DFT results

AlN, Ga<sub>Al</sub>–H<sub>i</sub> complex, defect charge -1, Cs point symmetry by r2SCAN => average distance between the defect H atom and 3 neighboring Al atoms 1.749 angstrom, total magnetic moment (spin contribution) 0 Bohr magnetons